Ru(C5H5)(CO)2I (solid), molecular crystal, space group P21/c, 4 formula units per primitive cell, an ordered model of a disordered crystal by r2SCAN+rVV10//rev-vdW-DF2 (remark: the same calculation in rev-vdW-DF2 missed its lab check on differences between like compounds) -> vibrationless sublimation energy Δ_subE at 0 K 107.2 kJ mol⁻¹, solid-to-gas enthalpy change at 298 K 102.1 kJ mol⁻¹
solid Ga(PMe3)ClH2, molecular crystal, space group P21, 2 formula units per primitive cell by r2SCAN-D4//rev-vdW-DF2 (remark: the same calculation in rev-vdW-DF2 missed its lab check on differences between like compounds) -> vibrationless sublimation energy Δ_subE at 0 K 90.8 kJ mol⁻¹, solid-to-gas enthalpy change at 298 K 85.8 kJ mol⁻¹, D4 London dispersion contribution to the sublimation energy (no vibrations) 38.1 kJ mol⁻¹
solid Sc(C8H16B)(C5HMe4)2 (C8H16B has SMILES [BH2-]1C2CCCC1CCC2, C5HMe4 has SMILES Cc1c(C)c(C)[cH-]c1C), molecular crystal, space group P-1, 4 formula units per primitive cell, an ordered model of a disordered crystal by r2SCAN+rVV10//rev-vdW-DF2 (remark: the same calculation in rev-vdW-DF2 missed its lab check on differences between like compounds) -> vibrationless sublimation energy Δ_subE at 0 K 150.1 kJ mol⁻¹, latent heat of sublimation at 298 K, estimated by subtracting 2RT from the static energy 145.1 kJ mol⁻¹
the sublimation 1/2 Ga2(C8H18As)2(Et)4(s) → GaAsC12H28(g) (C8H18As has SMILES CC(C)(C)[As-]C(C)(C)C), molecular crystal, space group P2/c, 2 formula units per primitive cell, hypothetical packing copied from the In analogue by r2SCAN+rVV10//rev-vdW-DF2 (remark: the same calculation in rev-vdW-DF2 missed its lab check on differences between like compounds) -> vibrationless sublimation energy Δ_subE at 0 K 169.3 kJ mol⁻¹, solid-to-gas enthalpy change at 298 K 162.3 kJ mol⁻¹
solid Ga(C3H9OP)Cl3 (C3H9OP has SMILES CP(C)(C)=O), molecular crystal, space group Cc, 2 formula units per primitive cell by r2SCAN+rVV10//rev-vdW-DF2 (remark: the same calculation in rev-vdW-DF2 missed its lab check on differences between like compounds) -> vibrationless sublimation energy Δ_subE at 0 K 124.5 kJ mol⁻¹, solid-to-gas enthalpy change at 298 K 120.5 kJ mol⁻¹
solid Al(C13H35N3Si3)Cl (C13H35N3Si3 has SMILES C[Si](C)(C)[N-]CCN(CC[N-][Si](C)(C)C)[Si](C)(C)C), molecular crystal, space group P21/c, 4 formula units per primitive cell by PBE0-D4//rev-vdW-DF2 (remark: the same calculation in rev-vdW-DF2 missed its lab check on differences between like compounds) -> vibrationless sublimation energy Δ_subE at 0 K 118.7 kJ mol⁻¹, latent heat of sublimation at 298 K, estimated by subtracting 2RT from the static energy 113.8 kJ mol⁻¹, D4 London dispersion contribution to the sublimation energy (no vibrations) 128.8 kJ mol⁻¹
sublimation Al(C7H18N2)H3(s) → Al(C7H18N2)H3(g) (C7H18N2 has SMILES CN(C)CCCN(C)C), chain structure, space group Pbca, 8 formula units per primitive cell by PBE0-D4//rev-vdW-DF2 (remark: the same calculation in rev-vdW-DF2 missed its lab check on differences between like compounds) -> vibrationless sublimation energy Δ_subE at 0 K 114.3 kJ mol⁻¹, latent heat of sublimation at 298 K, estimated by subtracting 2RT from the static energy 109.3 kJ mol⁻¹, D4 London dispersion contribution to the sublimation energy (no vibrations) 74.5 kJ mol⁻¹
solid Cu(C7H11N2)(C5H12Si) (C7H11N2 has SMILES CC([NH-])=CC1=NCCC1, C5H12Si has SMILES C=C[Si](C)(C)C), molecular crystal, space group P21/c, 4 formula units per primitive cell by r2SCAN-D4//rev-vdW-DF2 (remark: the same calculation in rev-vdW-DF2 missed its lab check on differences between like compounds) -> vibrationless sublimation energy Δ_subE at 0 K 105.4 kJ mol⁻¹, solid-to-gas enthalpy change at 298 K 100.6 kJ mol⁻¹, D4 London dispersion contribution to the sublimation energy (no vibrations) 71.5 kJ mol⁻¹
solid Zr(hmds)(C5H5)Cl2, molecular crystal, space group P-1, 2 formula units per primitive cell, hypothetical packing copied from the Ti analogue by PBE0-D4//rev-vdW-DF2 (remark: the same calculation in rev-vdW-DF2 missed its lab check on differences between like compounds) -> vibrationless sublimation energy Δ_subE at 0 K 105.8 kJ mol⁻¹, latent heat of sublimation at 298 K, estimated by subtracting 2RT from the static energy 100.8 kJ mol⁻¹, D4 London dispersion contribution to the sublimation energy (no vibrations) 113.9 kJ mol⁻¹
solid Ir2(C14H18)(CO)4 (C14H18 has SMILES CC1=C(C)C2=C(C)C(C)=C(C)C2=C1C), molecular crystal, space group P21/c, 4 formula units per primitive cell by r2SCAN-D4//rev-vdW-DF2 (remark: the same calculation in rev-vdW-DF2 missed its lab check on differences between like compounds) -> vibrationless sublimation energy Δ_subE at 0 K 123.7 kJ mol⁻¹, latent heat of sublimation at 298 K, estimated by subtracting 2RT from the static energy 118.8 kJ mol⁻¹, D4 London dispersion contribution to the sublimation energy (no vibrations) 76.6 kJ mol⁻¹
solid Mo(iPr-amd)(C5Me5)(CO)2, molecular crystal, space group Pnma, 4 formula units per primitive cell by r2SCAN+rVV10//rev-vdW-DF2 (remark: the same calculation in rev-vdW-DF2 missed its lab check on differences between like compounds) -> vibrationless sublimation energy Δ_subE at 0 K 133.0 kJ mol⁻¹, latent heat of sublimation at 298 K, estimated by subtracting 2RT from the static energy 128.1 kJ mol⁻¹
solid Hf(C9H18NO)3(NMe2) (C9H18NO has SMILES CC(C)(C)N=C([O-])C(C)(C)C), molecular crystal, space group P21/c, 4 formula units per primitive cell, hypothetical packing copied from the Zr analogue, an ordered model of a disordered crystal by rev-vdW-DF2 (remark: this method missed its lab check on differences between like compounds; this functional's sublimation energies depend on the pseudopotentials) -> vibrationless sublimation energy Δ_subE at 0 K 157.4 kJ mol⁻¹, latent heat of sublimation at 298 K, estimated by subtracting 2RT from the static energy 152.5 kJ mol⁻¹, rigid-molecule static sublimation energy (in-crystal molecular geometry) 170.2 kJ mol⁻¹, intramolecular energy change on going from the crystal conformation to the relaxed gas-phase conformation -12.8 kJ mol⁻¹
solid Ru(C12H13)(C5Me5) (C12H13 has SMILES CC1(C)C=CC=C2C=CC=C[C-]21), molecular crystal, space group P21/c, 4 formula units per primitive cell by r2SCAN+rVV10//rev-vdW-DF2 (remark: the same calculation in rev-vdW-DF2 missed its lab check on differences between like compounds) -> vibrationless sublimation energy Δ_subE at 0 K 120.2 kJ mol⁻¹, latent heat of sublimation at 298 K, estimated by subtracting 2RT from the static energy 115.2 kJ mol⁻¹
solid Zr(hmds)2Cl2, molecular crystal, space group P212121, 4 formula units per primitive cell, hypothetical packing copied from the Ti analogue by PBE0-D4//rev-vdW-DF2 (remark: the same calculation in rev-vdW-DF2 missed its lab check on differences between like compounds; the real compound may be bridged, and far less volatile) -> vibrationless sublimation energy Δ_subE at 0 K 106.9 kJ mol⁻¹, latent heat of sublimation at 298 K, estimated by subtracting 2RT from the static energy 102.0 kJ mol⁻¹, D4 London dispersion contribution to the sublimation energy (no vibrations) 124.0 kJ mol⁻¹
solid Si2I6, molecular crystal, space group Pnma, 4 formula units per primitive cell by rev-vdW-DF2 (remark: this method missed its lab check on differences between like compounds; this functional's sublimation energies depend on the pseudopotentials) -> vibrationless sublimation energy Δ_subE at 0 K 120.9 kJ mol⁻¹, solid-to-gas enthalpy change at 298 K 116.0 kJ mol⁻¹, rigid-molecule static sublimation energy (in-crystal molecular geometry) 121.8 kJ mol⁻¹, intramolecular energy change on going from the crystal conformation to the relaxed gas-phase conformation -0.9 kJ mol⁻¹
solid Ti(C8H11)Br3 (C8H11 has SMILES Cc1cc[c-](C)c1C), molecular crystal, space group P-1, 2 formula units per primitive cell by PBE0-D4//rev-vdW-DF2 (remark: the same calculation in rev-vdW-DF2 missed its lab check on differences between like compounds) -> vibrationless sublimation energy Δ_subE at 0 K 97.5 kJ mol⁻¹, solid-to-gas enthalpy change at 298 K 93.4 kJ mol⁻¹, D4 London dispersion contribution to the sublimation energy (no vibrations) 91.3 kJ mol⁻¹
solid Ba(C2H12B2N)2(dme) (C2H12B2N has SMILES [BH3-][N+]([BH3-])(C)C), molecules joined by long bonds, space group P21/c, 4 formula units per primitive cell by rev-vdW-DF2 (remark: this method missed its lab check on differences between like compounds; this functional's sublimation energies depend on the pseudopotentials) -> vibrationless sublimation energy Δ_subE at 0 K 189.5 kJ mol⁻¹, latent heat of sublimation at 298 K, estimated by subtracting 2RT from the static energy 184.6 kJ mol⁻¹, rigid-molecule static sublimation energy (in-crystal molecular geometry) 240.6 kJ mol⁻¹, intramolecular energy change on going from the crystal conformation to the relaxed gas-phase conformation -51.1 kJ mol⁻¹
the sublimation 1/4 Ta4Cl16F4(s) → TaCl4F(g), molecular crystal, space group I-4, 1 formula unit per primitive cell by PBE0-D4//rev-vdW-DF2 (remark: the same calculation in rev-vdW-DF2 missed its lab check on differences between like compounds) -> vibrationless sublimation energy Δ_subE at 0 K 89.0 kJ mol⁻¹, solid-to-gas enthalpy change at 298 K 84.4 kJ mol⁻¹
solid Sn(C9H15N2Si)Cl3 (C9H15N2Si has SMILES Cc1cccc([N-][Si](C)(C)C)n1), molecular crystal, space group P-1, 4 formula units per primitive cell by rev-vdW-DF2 (remark: this method missed its lab check on differences between like compounds; this functional's sublimation energies depend on the pseudopotentials) -> vibrationless sublimation energy Δ_subE at 0 K 120.1 kJ mol⁻¹, latent heat of sublimation at 298 K, estimated by subtracting 2RT from the static energy 115.1 kJ mol⁻¹, rigid-molecule static sublimation energy (in-crystal molecular geometry) 125.6 kJ mol⁻¹, intramolecular energy change on going from the crystal conformation to the relaxed gas-phase conformation -5.5 kJ mol⁻¹
sublimation Ga2(C6H14NO)2(Me)4(s) → Ga2(C6H14NO)2(Me)4(g) (C6H14NO has SMILES CNCC(C)(C)C[O-]), molecular crystal, space group P21/c, 2 formula units per primitive cell, hypothetical packing copied from the Al analogue by r2SCAN+rVV10//rev-vdW-DF2 (remark: the same calculation in rev-vdW-DF2 missed its lab check on differences between like compounds) -> vibrationless sublimation energy Δ_subE at 0 K 143.1 kJ mol⁻¹, latent heat of sublimation at 298 K, estimated by subtracting 2RT from the static energy 138.2 kJ mol⁻¹
solid Ir(C5Me5)(C6H6), molecular crystal, space group P-1, 4 formula units per primitive cell by PBE0-D4//rev-vdW-DF2 (remark: the same calculation in rev-vdW-DF2 missed its lab check on differences between like compounds) -> vibrationless sublimation energy Δ_subE at 0 K 89.6 kJ mol⁻¹, latent heat of sublimation at 298 K, estimated by subtracting 2RT from the static energy 84.6 kJ mol⁻¹, D4 London dispersion contribution to the sublimation energy (no vibrations) 108.4 kJ mol⁻¹
solid In2(C4H10N2O2)(Me)4 (C4H10N2O2 has SMILES CN([O-])CCN(C)[O-]), molecular crystal, space group Pbcn, 4 formula units per primitive cell, hypothetical packing copied from the Ga analogue by PBE0-D4//rev-vdW-DF2 (remark: the same calculation in rev-vdW-DF2 missed its lab check on differences between like compounds; the real compound may be bridged, and far less volatile) -> vibrationless sublimation energy Δ_subE at 0 K 101.8 kJ mol⁻¹, latent heat of sublimation at 298 K, estimated by subtracting 2RT from the static energy 96.8 kJ mol⁻¹, D4 London dispersion contribution to the sublimation energy (no vibrations) 99.3 kJ mol⁻¹
solid Sc(C5Me5)(C4H14NSi2)2 (C4H14NSi2 has SMILES C[SiH](C)[N-][SiH](C)C), molecular crystal, space group P-1, 2 formula units per primitive cell, an ordered model of a disordered crystal by r2SCAN-D4//rev-vdW-DF2 (remark: the same calculation in rev-vdW-DF2 missed its lab check on differences between like compounds) -> vibrationless sublimation energy Δ_subE at 0 K 119.5 kJ mol⁻¹, latent heat of sublimation at 298 K, estimated by subtracting 2RT from the static energy 114.5 kJ mol⁻¹, D4 London dispersion contribution to the sublimation energy (no vibrations) 87.6 kJ mol⁻¹
solid C10H32Si6 (SMILES C[SiH]1[Si](C)(C)[Si](C)(C)[SiH](C)[Si](C)(C)[Si]1(C)C), molecular crystal, space group P21/c, 2 formula units per primitive cell by PBE0-D4//rev-vdW-DF2 (remark: the same calculation in rev-vdW-DF2 missed its lab check on differences between like compounds) -> vibrationless sublimation energy Δ_subE at 0 K 97.1 kJ mol⁻¹, solid-to-gas enthalpy change at 298 K 92.9 kJ mol⁻¹, D4 London dispersion contribution to the sublimation energy (no vibrations) 111.2 kJ mol⁻¹